{"compound": "ordered PdGe0.5Si0.5", "space_group": "Pmm2", "method": "GGA-PBE", "remark": "doubtful: it includes the strain energy of another functional's geometry", "energy of formation [eV per atom]": -0.4}
{"compound": "GaYN2", "space_group": "P-4m2", "method": "PET-OMat-S (machine-learned potential)", "energy of formation [eV per atom]": -0.9}